Simulation summary

* Ba2UNpS6 (space group P21/c): r2SCAN+rVV10 enthalpy of formation -2.1 eV atom⁻¹
* PdAu₂Zn (space group I4/mmm): r2SCAN meta-GGA reflectivity at 450 nm 51 %, reflectivity at 550 nm 63 %, reflectivity at 633 nm 66 %, reflectivity at 650 nm 66 %
* Sc₂NpPuO₈ (space group Cmmm): r2SCAN+U enthalpy of formation -3.5 eV atom⁻¹
* Sr₃NiGa₁₀ (space group Pmmm): r2SCAN meta-GGA ρλ figure of merit along the worst transport axis 43.7 ×10⁻¹⁶ Ω m²
* Rb2NiPd2S4 (space group Fmmm): HSE06 hybrid DFT computed band gap 2.0 eV
* Ti3Zn2Al2 (space group Cmmm): r2SCAN meta-GGA NN Zn–Zn separation 2.44 angstrom, distance between the nearest zinc and aluminum atoms 2.57 angstrom, distance between the nearest titanium and zinc atoms 2.78 angstrom, NN Ti–Ti separation 2.79 angstrom
* Rb3Mo10O30 (space group C2/m): r2SCAN+U computed band gap 0.0 eV
* SmFe₂Ge₂ (space group I4/mmm): r2SCAN meta-GGA volume per atom 17 A^3/atom
* TlPdI2Br6 (space group P1): r2SCAN+rVV10 ΔE to next VB (same spin) 0.54 eV
* NbMo (space group P4/nmm): r2SCAN meta-GGA partial DOS of Nb 4d states at EF per eV and Nb atom 0.51, partial DOS of Mo 4d states at EF per eV and Mo atom 0.41
* La7MnCl12 (space group R-3): r2SCAN+rVV10 shifted to the HSE06 gap refractive index extrapolated to infinite wavelength 2.99, high-frequency dielectric constant 8.95, real refractive index (589 nm) 2.25, long-wavelength refractive-index anisotropy 1.305, birefringence value (Δn) at λ = 589 nm 0.361, absorption threshold for vertical transitions at α = 1 μm⁻¹ 0.53 eV
* LiTlNpF₆ (space group P-31c): r2SCAN meta-GGA magnetic moment per atom 0.0 Bohr magnetons per atom
* Cs2HgSn3Se8 (space group P212121): r2SCAN+rVV10 distance between the nearest tin and selenium atoms 2.48 angstrom, distance between the nearest mercury and selenium atoms 2.66 angstrom, distance between the nearest cesium and selenium atoms 3.63 angstrom
* Ba₄ZrV₃O₁₂ (space group C2): HSE06 hybrid DFT largest unsigned sphere-projected magnetic moment among vanadium sites 0.75 Bohr magnetons
* FeThI (space group P-3m1): r2SCAN+rVV10 volume per atom 29 A^3/atom
* dicalcium manganate (space group I4/mmm): r2SCAN + SOC MAE per unit volume 0.069 MJ/m³, magnetic anisotropy energy (MAE) 0.035 meV per magnetic atom
* RbAgS (space group Cmcm): r2SCAN+rVV10 Vzz(Rb) -4.75 ×10²¹ V/m², EFG asymmetry parameter η at the Rb site 0.35, absolute value of the nuclear quadrupole coupling constant of rubidium 15.3 MHz, highest-frequency Rb NQR line 7.83 MHz, Vzz(Ag) -23.2 ×10²¹ V/m², EFG asymmetry parameter η at the Ag site 0.01
* Y4Pd15Sn (space group P4/mmm): r2SCAN meta-GGA optical absorption per unit volume of a small spherical particle in water between 400 and 700 nm 10 μm²/μm³, optical absorption per unit volume of a small spherical particle in water between 700 and 1350 nm 5.6 μm²/μm³
* C₂₄H₂₆Cl₂N₄O₁₂ (space group P2/c): r2SCAN+rVV10 effective mass of electrons at an angle of 6° to [10−1] 3.3 mₑ, effective mass of electrons at an angle of 11° to [101] 12 mₑ, me*[010] 42 mₑ
* lithium vanadium oxyfluoride (space group C2/m): r2SCAN+U enthalpy of formation -2.7 eV atom⁻¹
* K₃BiTa₂O₉ (space group P-3m1): r2SCAN meta-GGA electron density-of-states effective mass 0.75 mₑ, effective DOS Nc (T = 300 K) 1.6e+19 cm^-3, energy offset of the second conduction band from the first 2.42 eV, hole effective mass mh* 2.0 mₑ, density-of-states mass md* for holes 7.7 mₑ, effective density of states at the valence band edge at 300 K 5.4e+20 cm^-3
* Cs₂La₁₀Co₂I₁₇ (space group C2/m): r2SCAN+rVV10 conduction-band effective mass along the [10−1] axis 2.0 mₑ, effective mass of electrons at an angle of 19° to [101] 2.7 mₑ, me*[010] 2.9 mₑ
* AgMnF₅ (space group P-1): HSE06 hybrid DFT computed band gap 0.0 eV
* Y₃Rh₂Si₄ (space group C2/m): r2SCAN meta-GGA 44 component of the elastic stiffness tensor in Voigt notation 64.2 GPa, 55 component of the elastic stiffness tensor in Voigt notation 54.0 GPa, 66 component of the elastic stiffness tensor in Voigt notation 91.7 GPa, 15 component of the elastic stiffness tensor in Voigt notation 15.0 GPa, 25 component of the elastic stiffness tensor in Voigt notation 0.0 GPa, 35 component of the elastic stiffness tensor in Voigt notation -25.9 GPa
* FeNi₁₄P (space group P4/mmm): r2SCAN meta-GGA Vzz(Fe) -0.94 ×10²¹ V/m², EFG asymmetry parameter η at the Fe site 0.00, Vzz(P) -0.71 ×10²¹ V/m², EFG asymmetry parameter η at the P site 0.00
* Na2FePdO4 (space group P2/m): r2SCAN+U Fe 3d orbital occupancy per atom 5.7, barycentre of the filled part of the Fe 3d band referenced to the Fermi energy -7.05 eV, Pd 4d orbital occupancy per atom 8.2, barycentre of the filled part of the Pd 4d band referenced to the Fermi energy -3.96 eV, O 2p orbital occupancy per atom 5.1, barycentre of the filled part of the O 2p band referenced to the Fermi energy -4.15 eV
* TaV4W3 (space group Pmmm): r2SCAN meta-GGA partial DOS of Ta 5d states at EF per eV and Ta atom 0.96, partial DOS of V 3d states at EF per eV and V atom 1.08, partial DOS of W 5d states at EF per eV and W atom 0.59
* K₄Pa₃NbO₁₂ (space group Im-3m): r2SCAN meta-GGA energy separation between the two highest valence bands 0.00 eV
* C₁₀H₂F₄ (space group P2₁/c): r2SCAN+rVV10 44 component of the elastic stiffness tensor in Voigt notation 9.5 GPa, 55 component of the elastic stiffness tensor in Voigt notation 11.3 GPa, 66 component of the elastic stiffness tensor in Voigt notation 4.2 GPa, 15 component of the elastic stiffness tensor in Voigt notation -8.6 GPa, 25 component of the elastic stiffness tensor in Voigt notation 2.9 GPa, 35 component of the elastic stiffness tensor in Voigt notation -3.5 GPa
* Ba₆Pd₂Ge (space group Fmmm): r2SCAN+rVV10 Vzz(Pd) 1.30 ×10²¹ V/m², EFG asymmetry parameter η at the Pd site 0.70, absolute value of the nuclear quadrupole coupling constant of palladium 20.7 MHz, highest-frequency Pd NQR line 5.77 MHz, Vzz(Ge) -2.73 ×10²¹ V/m², EFG asymmetry parameter η at the Ge site 0.96
* Ce₃ONSe₂ (space group C2/m): r2SCAN meta-GGA effective hole mass parallel to b 19 mₑ, hole effective mass mh* at 20° from the (100) normal 50 mₑ
* rubidium hexafluoronickelate(IV) (space group Fm-3m): r2SCAN+U ratio of bulk to shear moduli (K/G) 2.16, P-wave velocity VP 3.06 km/s, transverse acoustic velocity 1.64 km/s, mean acoustic wave velocity 1.83 km/s, ΘD 214 K, theoretical minimum κL 0.54 W/m-K